DFT results

Crystal & Symmetry & Method & Remark & top zone-centre optical mode [cm⁻¹] \\
\hline
NiBiTe & Pmn2₁ & MACE-MPA-0 (machine-learned potential) & without LO-TO splitting & 196 \\